DFT results

r2SCAN meta-GGA predicts that Ag₂SnTiS₄ (Pmn2₁) has a V/N of 24 Å3/atom.

r2SCAN meta-GGA predicts that Sn₂GeSi₁₁ (P1) has a mean density of states in a window of roughly ±0.4 eV centred on EF of 0.116 states/eV per atom.

SCAN predicts that AgSbS₂ (P2/c) (remark: doubtful: it includes the strain energy of another functional's geometry) has a heat of formation of -0.2 eV per atom. In experiments on AgSbS2 (phase not stated), the formation enthalpy is -103 kJ/mol (298 K, EMF).

r2SCAN meta-GGA predicts that K₃ScH₂F₄ (C2/m) (remark: doubtful) has a hole effective mass mh* harmonically averaged over directions of 2.021 mₑ.

HISS gives CoNi₂Al₂ (I4/mmm) a calculated band gap Eg of 0.0 eV.

SOGGA predicts that the (101̄1) trigonal Li₂ZrF₆ surface (slab thickness = 12.6 Å) has a conduction band minimum below the vacuum level of 3.2 eV.

DFT (PBEsol) predicts that P substituting for Se (next to 1 Ga and 3 V) in V3CoGaSe8 (R3m) (1 in 16) has a unit cell dimension a of 7.006 Å, a cell parameter along the c axis of 17.16 Å, a mean dopant–neighbour distance over the 4 closest atoms of 2.447 Å and a relative change in volume per atom of -0.780 %.

HSE06 hybrid DFT predicts that the (0001) Zn₄Al₃ surface (P6₃/m) (slab thickness = 4.6 Å) (remark: doubtful) has a mean density of states in a window of roughly ±0.2 eV centred on EF of 0.375 states/eV per atom.

optB88-vdW predicts that Cd substituting for Ga in Ba2Mg2Ga (P-1) (1 in 6) has a mean density of states in a window of roughly ±0.4 eV centred on EF of 0.705 states/eV per atom.

EAM (force field) gives Ni6Co5Al (Immm) a bulk modulus of 159 GPa.

vdW-DF3-opt1 predicts that the (001) Ba₂Si surface (Pnma) (slab thickness = 19.9 Å) has a work function Φ of 2.3 eV.

DFT-LDA predicts that the (112̄0) Cd₂HgZn₂Se₅ surface (R3m) (slab thickness = 4.2 Å) (remark: doubtful: it includes the strain energy of another functional's geometry) has a surface energy γ of 0.3 J m-2.

r2SCAN meta-GGA predicts that the (100) surface of CuAl11 (C2/m) (7.2 Å film) has a work function Φ of 3.9 eV.

optPBE-vdW gives the (111) L12 TaRh₃ surface (slab thickness = 11.1 Å) a work function Φ of 5.1 eV.

HSE06 hybrid DFT gives Mn on the Ir site (MnIr) in CaMg₄Ir (Pmma) (on 1 of 4 sublattice sites) a mean density of states in a window of roughly ±0.4 eV centred on EF of 0.457 states/eV per atom, a spin polarization near the Fermi level of -4.48 %, a net spin magnetic moment per cell of 3.912 μ_B and a largest local magnetic moment (spin contribution) of 4.517 μ_B.

HSE06 hybrid DFT gives ScMoO₄F (C2/m) a calculated widest gap in the density of states around EF of 5.330 eV and a calculated energy gap between occupied and unoccupied states of 5.330 eV.